First-principles data

diamond (carbon), interstitial fluorine atom
functional: r2SCAN with HSE06 band edges
remark: a lower state may be missing; not converged with the cell's size
ZPL for capture of a valence-band hole (initial charge state -1): 5.04 eV
Franck-Condon shift d$_{FC}$ for capture of a hole by a center of charge -1: 0.20 eV
average vibrational quantum for hole capture by a center of charge -1: 136 meV
lower bound on the Huang–Rhys factor S for hole capture in charge state -1: 1.5
classical barrier for nonradiative hole capture in charge state -1: 28.58 eV
emission linewidth at room temperature for hole capture by the -1 charge state: 0.39 eV

CHNH* → CNH* + H* on the Si-terminated CoSi$_2$(111) surface
functional: harmonic transition-state theory on r2SCAN+rVV10//rev-vdW-DF2
remark: the same calculation in rev-vdW-DF2 missed its lab check on barriers; the barrier may be too low, as DFT didn't follow the whole path
lg(k$_{fwd}$/s⁻¹) at 200 °C: -0.3
lg(k$_{fwd}$/s⁻¹) at 300 °C: 2.1
lg(k$_{fwd}$/s⁻¹) at 400 °C: 3.8
log10 of the reverse reaction rate per site in s⁻¹ at unit coverages and 300 °C: 3.3

gaseous LuI2, name: lutetium diiodide
functional: ωB97M-V without VV10//ωB97X-D3(BJ)
remark: not checked against measurements
electronic contribution to the mean static polarizability: 19.8 Å3

tricarbonyl(2,3-dimethylbutadiene)ruthenium adsorbed on Si(100)-(2×1), with one H on each dimer atom, coverage 0.85 per nm², intact
functional: RPBE-D3//r2SCAN+rVV10
remark: not checked against measurements
ΔE$_{ads}$ (negative means binding): -0.50 eV

orthorhombic-phase Hf$_{0.5}$Zr$_{0.5}$O$_2$ with TiN(111) top and bottom electrodes and 5.6 O atoms added per nm², F on O's site (2.0 Å into the orthorhombic Hf0.5Zr0.5O2 from the electrode's outer plane that the polarization points towards; nearest its centre are F at 0.0 Å, Hf at 2.1 Å and Hf at 2.2 Å) in a stack
functional: PBEsol on r2SCAN geometries
remark: atoms' shifts narrowly missed their lab check; one small model of the interface; the oxide has a head-to-head domain wall
defect-induced ΔE$_B$(O 1s) (initial state, one atom 2.6 Å from the defect center, higher of 2 distinct values there): -0.06 eV
initial-state O 1s BE with the defect minus that without it, for one atom 2.7 Å from the defect center: -0.07 eV
initial-state Ti 2p BE with the defect minus that without it, for one atom 2.9 Å from the defect center: -0.22 eV
initial-state Hf 4f BE with the defect minus that without it, for one atom 3.0 Å from the defect center: -0.02 eV
initial-state N 1s BE with the defect minus that without it, for one atom 3.1 Å from the defect center: -0.04 eV
initial-state Ti 2p BE with the defect minus that without it, for one atom 3.1 Å from the defect center: 0.06 eV

cubic elemental rhodium (Rh) [Fm-3m], vacancy-mediated migration of titanium, on Rh's site, paired with a vacancy of Rh
functional: r²SCAN
q$_{Bader}$(Ti) at the transition state: 1.51 e
magnetic moment of Ti at the transition state: 0.0 Bohr magnetons
saddle-point relaxation volume: -1.1 Å3
d$_{min}$(Ti-Rh) at the TS: 2.36 angstrom

α-cristobalite SiO2(101) with 4.9 single silanols per nm², gain peak (mostly the C-H stretch of CH bonded to two C and Ru; the lower in wavenumber of 2 such) in the infrared difference spectrum (after less before, reacting groups only, field normal to the surface, 20 cm-1 line width) of the step O-H* + Ru(EtCp)(dmpd) → O-Ru(EtCp)* + Hdmpd (dmpd = 2,4-dimethylpentadienyl), 1.6 nm² cell
functional: r2SCAN+rVV10
remark: such values missed their lab check in r2SCAN+rVV10; the product may have lower forms
ω$_{harm}$: 3194 cm⁻¹

the reaction NbH* → Nb* + H* on Si-terminated NbSi2(10-12)
functional: rev-vdW-DF2
remark: this method missed its lab check; the surface itself rearranges
forward barrier E$_a$,fwd, referenced to the adsorbed reactant: 0.44 eV

an isolated pair of neutral Sr and Cd atoms, lowest electronic state found, relative to the separate atoms
functional: scalar-relativistic Hartree-Fock
remark: not checked against measurements
interaction energy at a separation of 0.3 Å: 10818.2 eV
interaction energy at a separation of 0.35 Å: 7395.2 eV
interaction energy at a separation of 0.4 Å: 5204.6 eV
interaction energy at a separation of 0.45 Å: 3668.7 eV
interaction energy at a separation of 0.5 Å: 2668.9 eV
interaction energy at a separation of 0.6 Å: 1529.1 eV

gas-phase bond cleavage in Zr(SiCl$_3$)Cl$_3$⁻ yielding Zr(SiCl$_3$)Cl$_2$ + Cl⁻
functional: ωB97M-V//ωB97X-D3(BJ)
remark: not checked against measurements
dissociation energy D_0: 3.37 eV

alpha-aluminum(III) oxide, aluminum vacancy defect neighboring nitrogen replacing oxygen, charge -3, spin 1/2, about C1 symmetry, nucleus: O with 3 Al at 1.76 to 1.85 Å, 2.7 Å from the atom with the most spin
functional: HSE06
isotropic hyperfine parameter a for ¹⁷O: -8.26 MHz
axial component of the ¹⁷O hyperfine tensor, (A∥ − A$_{iso}$)/2: -2.78 MHz
oxygen-17 quadrupole coupling constant (QCC): 3.44 MHz
quadrupole asymmetry parameter: 0.46
net unpaired spin inside the atomic Voronoi polyhedron: 0.015 electrons
net s-electron spin within the atom's projector augmented-wave sphere: 0.001 electrons

isolated system of one neutral antimony atom and one neutral tungsten atom, lowest electronic state found, classical scattering by the repulsive part of the potential, by centre-of-mass energy
functional: scalar-relativistic ωB97M-V
remark: not checked against measurements
diffusion cross section at 100 eV: 5.69 Å²
diffusion cross section at 300 eV: 3.66 Å²
diffusion cross section at 1000 eV: 2.09 Å²
diffusion cross section at 3000 eV: 1.18 Å²

planar-constrained hexagonal h-AlN with 33.3% of the cations replaced by Gd, stress-free, one quasi-random Al32Gd16N48 cell
functional: HSE06 on r2SCAN+rVV10 geometries
remark: this method missed its lab check; 4f levels left out
calculated energy gap (counting any defect levels): 2.3 eV

gas-phase reaction TaHF4 → TaF3 + HF
functional: PBE0-D3(BJ)
remark: not checked against measurements; the saddle lies below the separated products
enthalpy of activation at 298 K (one step): 267.0 kJ/mol
activation entropy ΔS‡ at T = 298 K and p = 1 bar for a single step: 8 J/(mol K)

Si–O bond-breaking reaction of the SiO$_2$ model cluster Si(OSiH$_3$)$_2$(OH)-OSiH$_3$ with HF and AcOH in water, 3 further explicit waters, etchant at 1 mol/L, its parts already together, associative path
functional: ωB97M-V/SMD//B3LYP-D4
remark: this method missed its lab check
ΔE$_{elec}$ of the reactant complex vs. separated reactants: -49.7 kJ/mol
electronic energy ΔE of transition state 1 (hydrogen transfer and Si–F bond formation) referenced to the free reactants: -28.0 kJ/mol
electronic energy change from the separated reactants to the first intermediate (adduct): -40.7 kJ/mol
electronic energy of TS2 (H transfer) relative to the separated reactants: -30.5 kJ/mol
E$_{elec}$ rel. to isolated reactants (2nd intermediate, adduct): -34.3 kJ/mol
relative electronic energy of TS3 (Si-O scission, separated reactants set to zero): -37.1 kJ/mol

amorphous In-Ga-Zn-O (In:Ga:Zn = 4:2:3), O atom (bonded to 2 In and 2 Ga at 1.98 to 2.40 Å), defect-free, quenched sample 3
functional: HSE06 on r2SCAN geometries
remark: such values missed their lab check; a learned potential made the glass
¹⁷O C_Q: -2.69 MHz

aqueous cleavage of the Si-N bond of SiH-NH at a corner of the cage Si4(NH)6, whose other corners bear H (a cluster model of silicon nitride) by acid hydrolysis with H3O⁺, 3 further explicit waters, etchant at 1 mol/L, associative path
functional: ωB97M-V/SMD//B3LYP-D4
remark: this method missed its lab check; rough, as its top isn't a saddle; ωB97M-V's Si-N barriers are far below those from measured etch rates
free energy of activation ΔG$_{act}$ (25 °C, max. rise from reactants or any prior minimum): 5.5 kJ/mol
log10 of the pseudo-first-order Eyring rate constant per bond in s⁻¹ at 25 °C and 1 mol/L etchant: 11.8

bare wurtzite ZnO(10-10), reaction Zn* + 2 HCl(g) + THF(g) → Zn vacancy holding 2 H + ZnCl2(THF)(g) at a top Zn atom (originally bonded to 3 O), 1.34 nm² cell
functional: rev-vdW-DF2//r2SCAN+rVV10
remark: not checked against measurements
overall ΔE per removed atom: -1.92 eV

aqueous conversion of [ZrCl2(OH)3(H2O)]⁻ (octahedral, singlet) to [ZrCl2(OH)3(H2O)2]⁻ (pentagonal bipyramidal, singlet), balanced by liquid water
functional: ωB97M-V/SMD//B3LYP-D4 with no outer waters
remark: not checked against measurements
standard free energy change ΔG° at 25 °C: 31.7 kJ/mol

amorphous In-Ga mixed oxide with a molar In-to-Ga ratio of 1:1, Ga atom (bonded to 4 O; to 5 O without the defect; 2.29 Å from the defect) at an O vacancy (charge +2; the missing O was bonded to 2 In and 1 Ga; nearest metals In at 2.2 Å, In at 2.2 Å, Ga at 2.3 Å, Ga at 3.5 Å and Ga at 3.5 Å)
functional: r²SCAN
remark: not checked against measurements; a learned potential made the glass; without the cell's charged background, about 0.2 eV higher per unit of positive charge; with the core hole its sign may differ
initial-state ΔBE(Ga 1s) vs. the Ga mean in the defect-free film: 0.51 eV
initial-state ΔBE(Ga 1s) vs. the same atom without the defect: 0.68 eV

aqueous conversion of [WF6(H2O)] (capped trigonal prismatic, singlet) to [WF6(H2O)2] (dodecahedral, singlet), balanced by liquid water
functional: ωB97M-V/SMD//B3LYP-D4 with no outer waters
remark: not checked against measurements
standard free energy change ΔG° at 25 °C: 13.1 kJ/mol

the reaction hfac* → CHC(CF3)O* + CF3CO* on Ir(211), hfac: hexafluoroacetylacetonate
functional: harmonic transition-state theory on RPBE//rev-vdW-DF2
lg(k$_{fwd}$/s⁻¹) at 200 °C: 7.1
lg(k$_{fwd}$/s⁻¹) at 300 °C: 8.2
lg(k$_{fwd}$/s⁻¹) at 400 °C: 9.0
log10 of the reverse reaction rate per site in s⁻¹ at unit coverages and 300 °C: 0.9

gas-phase reaction Fe(dmbd)(CO)3 → Fe(dmbd)(CO)2 + CO, dmbd: 2,3-dimethylbutadiene
functional: r2SCAN-D4//PBE0-D3(BJ)
remark: this method missed its lab check; a ground state's spin is unsure
bond dissociation enthalpy at 298 K: 224.2 kJ/mol

third transition state for cleavage of the Si–O bond in the SiO$_2$ cluster model SiF$_3$-OSiF$_3$ by HF$_2$⁻ in aqueous solution, 3 further explicit waters, etchant at 1 mol/L, associative path; at this point: Si-O breaks
functional: B3LYP-D4/C-PCM
Si–O(leaving group) distance: 1.688 angstrom
imaginary frequency magnitude: 50 cm⁻¹

tetragonal La$_2$MgNi$_2$ [P4/mbm], r2SCAN structure
functional: PBEsol + Boltzmann transport with a constant relaxation time
remark: the same calculation in r2SCAN missed its lab check on Hall coefficients for a constant mean free path
295 K ordinary Hall coeff. (low field, B along a, − for electrons, + for holes): -0.920 ×10⁻¹⁰ m³/C
initial slope dρ_H/dB of the ordinary Hall resistivity at 295 K for B ∥ c (negative if electron-like): 1.22 ×10⁻¹⁰ m³/C
orientation-averaged normal Hall coefficient at 295 K (low field, negative for n-type conduction): -0.207 ×10⁻¹⁰ m³/C

(0001)-oriented wurtzite Al$_{0.67}$Sc$_{0.33}$N between short-circuited nitrogen-terminated VN(111) electrodes, 8 cation planes thick, ordered alloy with zigzag chains of the rarer cation, rock-salt VN strained to fit the film, abrupt single-domain model, at the interface that the polarization points away from
functional: r2SCAN+rVV10
remark: not checked against measurements; an electrode reconstructed
N(film)–N(electrode) contacts per unit interface area: 3.6 per nm²
shortest N(film)–N(electrode) distance: 1.44 angstrom
average nitrogen–nitrogen contact distance between the film and the electrode: 1.44 angstrom
N(film)–V(electrode) contacts per unit interface area: 3.6 per nm²
closest N(film)···V(electrode) contact: 1.80 angstrom
mean separation of film N and electrode V atoms in contact across the interface: 1.80 angstrom

O$_2$_i molecule in a-In-Ga-Zn-O at an In:Ga:Zn atomic ratio of 3:1:1, at a site beside a void where it rests at charge 0 as a triplet O2 molecule, with O bonded to In at 2.59 Å, and O bonded to no metal, Fermi level at the conduction band minimum, against O2 gas
functional: HISS
remark: a learned potential made the glass; not checked against measurements, and a related check on crystals missed; without dispersion; one site in one model
defect formation energy E^f[X^q] for q = 0: 1.18 eV

reaction SiH$_2$(OH$_2$)⁺(g) → SiH(OH$_2$)⁺(g) + H(g)
functional: ωB97M-V//ωB97X-D3(BJ)
remark: not checked against measurements
dissociation energy D_0: 2.16 eV

amorphous form of InGaZnO$_4$, Ga atom (bonded to 4 O; 2.85 Å from the defect) at interstitial H (charge +1; as a hydroxyl; nearest metals Ga at 2.3 Å, In at 2.7 Å, In at 2.8 Å, Ga at 2.8 Å and In at 3.0 Å)
functional: LAK on r2SCAN geometries
remark: such values missed their lab check; a learned potential made the glass
C_Q (e²qQ/h) of ⁷¹Ga: -19.6 MHz

bare Cu(111), reaction HfI4 → HfI3* + I* at a full inhibitor layer of butanethiol (bound by BuSH → C4H9S* + ½ H2; 6.1 per nm²), less one molecule per cell,, 1.48 nm² cell
functional: r2SCAN+rVV10
remark: not checked against measurements; includes a rearrangement of the surface; the inhibitors move aside, over an unknown barrier; the top may be a constrained point on the way into the layer
TS energy relative to separated reactants: 0.34 eV
shift of the transition-state energy by the inhibitor, inhibited less uninhibited surface, each at its best site: 2.97 eV

PtTl2 [I4/mcm], r2SCAN structure
functional: HSE06 + Boltzmann transport with a constant mean free path
remark: the same calculation in r2SCAN missed its lab check; a component's sign depends on the scattering that is assumed
295 K ordinary Hall coeff. (low field, B along a, − for electrons, + for holes): -2.65 ×10⁻¹⁰ m³/C
initial slope dρ_H/dB of the ordinary Hall resistivity at 295 K for B ∥ c (negative if electron-like): -4.89 ×10⁻¹⁰ m³/C
orientation-averaged normal Hall coefficient at 295 K (low field, negative for n-type conduction): -3.40 ×10⁻¹⁰ m³/C

hexagonal Al$_5$W [P6$_3$22], stoichiometric crystal
functional: RPBE + transition-state theory with r2SCAN vibrations
remark: the same calculation in r2SCAN missed its lab check on diffusion in compounds; a lower path may exist
activation energy for net-transport (non-tracer) diffusion of whole formula units along the c axis at 300 °C: 4.83 eV
log10 of the mass-transport (not tracer) diffusion coefficient of whole formula units in cm²/s at 100 °C along the c axis: -63.5
log10 of the mass-transport (not tracer) diffusion coefficient of whole formula units in cm²/s at 300 °C along the c axis: -40.7
log10 of the mass-transport (not tracer) diffusion coefficient of whole formula units in cm²/s at 400 °C along the c axis: -34.4